{"formula": "Tl₂CdGeTe₄", "sg": "I-42m, No. 121", "xc": "r²SCAN+rVV10", "calculated density [g/cm^3]": 7.24, "formation energy ΔEcp relative to the most competing phases [meV per atom]": -14, "E_coh per atom [eV/atom]": 2.84}
{"formula": "AuScGeTe₃", "sg": "Cm, No. 8", "case": "without spin polarization", "xc": "r²SCAN+rVV10", "calculated density [g/cm^3]": 6.87, "E_coh per atom [eV/atom]": 3.80}
{"formula": "SnF₂", "sg": "Fm-3m, No. 225", "xc": "r2SCAN", "calculated density [g/cm^3]": 5.27, "formation energy ΔEcp relative to the most competing phases [meV per atom]": 143, "E_coh per atom [eV/atom]": 3.93, "measured": "SnF2 (C2/c): cohesive energy = 3.81 eV per atom (heats of formation); SnF2 (monoclinic, C2/c): density = 4.87 g/cm³ (293 K)"}
{"formula": "SrHfN2", "sg": "P63/mmc", "xc": "r²SCAN+rVV10", "calculated density [g/cm^3]": 8.69, "E_coh per atom [eV/atom]": 6.24}
{"formula": "Ba₃La₂Ge₃", "sg": "P6₃/mcm, No. 193", "xc": "r2SCAN", "calculated density [g/cm^3]": 5.34, "E_coh per atom [eV/atom]": 3.84, "density of states at the Fermi level [per eV per atom]": 0.158}
{"formula": "NbBr₂F₂", "sg": "Immm, No. 71", "xc": "r²SCAN+rVV10", "calculated density [g/cm^3]": 4.54, "formation energy ΔEcp relative to the most competing phases [meV per atom]": -13, "E_coh per atom [eV/atom]": 4.49}
{"formula": "K₃Sc(BO₃)₂", "sg": "P-3m1, No. 164", "xc": "r2SCAN", "calculated density [g/cm^3]": 2.79, "formation energy ΔEcp relative to the most competing phases [meV per atom]": -14, "E_coh per atom [eV/atom]": 5.67}
{"formula": "CaAu₂Si₂", "sg": "I4/mmm, No. 139", "xc": "r2SCAN", "calculated density [g/cm^3]": 8.63, "formation energy ΔEcp relative to the most competing phases [meV per atom]": -4, "E_coh per atom [eV/atom]": 4.16, "density of states at the Fermi level [per eV per atom]": 0.26}
{"formula": "demicheleite-(Br) (BiSBr)", "sg": "Pnma, No. 62", "xc": "r²SCAN+rVV10", "calculated density [g/cm^3]": 6.49, "formation energy ΔEcp relative to the most competing phases [meV per atom]": -41, "E_coh per atom [eV/atom]": 3.02, "measured": "density = 6.83 g/cm³ (298 K, X-ray)"}
{"formula": "InGeI₅", "sg": "P4/n, No. 85", "xc": "r²SCAN+rVV10", "calculated density [g/cm^3]": 4.82, "E_coh per atom [eV/atom]": 2.44}
{"formula": "NiAs-type TiSe", "sg": "P6₃/mmc, No. 194", "xc": "r2SCAN", "calculated density [g/cm^3]": 5.83, "formation energy ΔEcp relative to the most competing phases [meV per atom]": 34, "E_coh per atom [eV/atom]": 4.85, "density of states at the Fermi level [per eV per atom]": 0.57}
{"formula": "Hg2SCN", "sg": "Cm", "xc": "r²SCAN+D4", "calculated density [g/cm^3]": 6.83, "formation energy ΔEcp relative to the most competing phases [meV per atom]": 343}
{"formula": "Ca₂Mg₃Al", "sg": "P6₃/mmc, No. 194", "xc": "r2SCAN", "calculated density [g/cm^3]": 1.91, "formation energy ΔEcp relative to the most competing phases [meV per atom]": 11, "E_coh per atom [eV/atom]": 2.33, "density of states at the Fermi level [per eV per atom]": 0.44}
{"formula": "ThGeTe", "sg": "P4/nmm, No. 129", "xc": "r²SCAN+rVV10", "calculated density [g/cm^3]": 8.79, "E_coh per atom [eV/atom]": 5.42, "density of states at the Fermi level [per eV per atom]": 0.18, "measured": "ThGeTe (tetragonal): density = 8.97 g/cm³ (powder, X-ray density)"}
{"formula": "SrGa₂S₄", "sg": "Cccm, No. 66", "xc": "r2SCAN", "calculated density [g/cm^3]": 3.53, "formation energy ΔEcp relative to the most competing phases [meV per atom]": 14, "E_coh per atom [eV/atom]": 4.12}
{"formula": "KNdPdO₃", "sg": "C2/m, No. 12", "xc": "r2SCAN", "calculated density [g/cm^3]": 6.00, "formation energy ΔEcp relative to the most competing phases [meV per atom]": -12}
{"formula": "KLiBr₂", "sg": "Fd-3m, No. 227", "xc": "r²SCAN+rVV10", "calculated density [g/cm^3]": 3.15, "formation energy ΔEcp relative to the most competing phases [meV per atom]": 50, "E_coh per atom [eV/atom]": 3.18}
{"formula": "NaLiF2", "sg": "R3m", "xc": "r²SCAN+rVV10", "calculated density [g/cm^3]": 2.48, "formation energy ΔEcp relative to the most competing phases [meV per atom]": 131, "E_coh per atom [eV/atom]": 4.09}
{"formula": "AlNbO4", "sg": "F-43m", "xc": "r2SCAN", "calculated density [g/cm^3]": 2.16, "E_coh per atom [eV/atom]": 6.54}
{"formula": "Na₂PtS₂", "sg": "Cmc2₁, No. 36", "xc": "r2SCAN", "calculated density [g/cm^3]": 5.07, "formation energy ΔEcp relative to the most competing phases [meV per atom]": -30, "E_coh per atom [eV/atom]": 3.78}
{"formula": "Ca2InS2Cl3", "sg": "C2/m", "xc": "r2SCAN", "calculated density [g/cm^3]": 2.63, "formation energy ΔEcp relative to the most competing phases [meV per atom]": 50, "E_coh per atom [eV/atom]": 4.08}
{"formula": "NaLiBeF₄", "sg": "Pnma, No. 62", "xc": "r2SCAN", "calculated density [g/cm^3]": 2.54, "formation energy ΔEcp relative to the most competing phases [meV per atom]": -1, "E_coh per atom [eV/atom]": 4.72}
{"formula": "TlTaS₂", "sg": "P6₃/mmc, No. 194", "xc": "PBEsol", "calculated density [g/cm^3]": 9.34, "density of states at the Fermi level [per eV per atom]": 0.37}
{"formula": "Cs₂Au", "sg": "Cmcm, No. 63", "xc": "r2SCAN", "calculated density [g/cm^3]": 3.67, "formation energy ΔEcp relative to the most competing phases [meV per atom]": 32, "E_coh per atom [eV/atom]": 1.82, "density of states at the Fermi level [per eV per atom]": 0.87}